First-principles data

HISS run on rhombohedral Co2Fe5Pt [R3m], at the lattice parameters of Fe5Co2Ni finished: electronic DOS in a window of about ±0.2 eV centered on the Fermi energy = 0.281 states/eV per atom, spin polarization around the Fermi energy = -28.05 %, largest on-site spin moment = 3.284 μ_B
PBEsol run on trigonal AsCd2PRb2 [P3m1], at the lattice parameters of Rb2Ge2PAs finished: electronic DOS in a window of about ±0.2 eV centered on the Fermi energy = 0.751 states/eV per atom, c11 = 4.15 GPa, c12 = 16.53 GPa, c13 = 45.92 GPa, c33 = 36.93 GPa, c44 = 1.34 GPa